compound; system; method; remark; result
vacuum-separated HfO2 (001) slab containing 6 cation planes and constructed from the tetragonal structure (space group P42/nmc); indexed on a 3.6 × 3.6 × 5.2 Å cell, with 4 H2O taken up on each face per 25 Å² cell; r2SCAN+rVV10; "this method missed its lab check; the bare film is only metastable; it may have no barrier to the lower form; only metastable"; energy change from the bare film (per H2O taken up, negative if favorable) -1.060 eV
hydroxylated α-cristobalite SiO2(101) (single silanols, 4.9 OH/nm²); "band of the Si-O stretch of OH bonded to Si (mixed with the motion of the slab's own bonds; the higher in wavenumber of 2 such; 2 modes per cell) at the reacting site after the step O-H* + HfCl4 → O-HfCl3* + HCl, 1.6 nm² cell"; PBEsol; "not checked against measurements; the product may have lower forms; rough, from few k-points"; infrared intensity (per cell, summed over both in-plane directions) 170 km/mol